1. Y4VGa12 (space group Im-3m, No. 229): DFT (PBE) maximum local spin moment 0.000 μB